La4FeCuCo2Ge8 (Cm) by DFT-r2SCAN (remark: doubtful: it includes the strain energy of another functional's geometry) => energy of mixing from La2FeCoGe4 and La2CuCoGe4 in the Amm2 structure 3.285 meV/atom